First-principles data

According to HSE, a (110)-oriented surface of cubic CoRuMgGe (F-43m) (6.3 Å film) has a spin polarization near the Fermi level of -0.75 % and a maximum site-projected spin moment of 1.814 μB.